Computed values

We ran hybrid DFT (HSE06) on a Nb interstitial defect (Nbᵢ) in elemental silicon (charge 0, spin 1/2, about C3v symmetry, nucleus: Si with 4 Si at 2.31 to 2.40 Å and 1 Nb at 2.52 Å, 2.52 Å from the atom with the most spin) (remark: sensitive to the k-mesh) and found that its atomic spin population (Voronoi partitioning) is 0.014 electrons, its PAW-sphere s spin population of the atom is -0.003 electrons, its atomic p spin population ρp (PAW sphere) is -0.014 electrons and its d-projected spin magnetization within the atom's PAW sphere is 0.014 electrons.